amorphous InGaZnO₄, O atom (bonded to 3 In and 1 Ga; 2.67 Å from the defect) at an O vacancy (charge +2; the missing O was bonded to 3 In and 1 Ga; nearest metals Ga at 2.1 Å, In at 2.3 Å, In at 2.4 Å, In at 2.5 Å and Zn at 3.1 Å) by HSE06 on r2SCAN geometries (remark: such values missed their lab check; a learned potential made the glass; includes a lasting rearrangement of the glass) -> quadrupole coupling C_Q of ¹⁷O 2.60 MHz